First-principles data

wurtz-stannite Cu2HgSiS4, (120) facet / r2SCAN+rVV10 / surface energy γ: 0.4 J/m2
In2SnS in I-42d, no. 122 / HSE06 / computed band-gap energy: 0.2 eV
ordered Sc2Te0.5S2.5 in C2/m, no. 12 / r2SCAN / E_form: -1.9 eV per atom
Sm2Co3Ga9 in Cmcm, no. 63 / r2SCAN / E_form: -0.4 eV per atom
Zn2SiO4 (zinc silicate) in I-42d, no. 122 / DD-RSH-CAM with spin-orbit coupling / computed band-gap energy: 6.9 eV; vs measured: Zn2SiO4 (willemite, R-3): band gap = 5.4 eV
CaGeSe2 in Pm, no. 6 / r2SCAN / computed smallest valence-to-conduction band separation at the same k-point: 0.98 eV
NaSr2Au4 in R-3m, no. 166 / r2SCAN / computed band-gap energy: 0.0 eV
B1 hafnium mononitride, (100) facet / PBEsol / workfunction: 2.3 eV; vs measured: HfN (Fm-3m): work function = 3.7 eV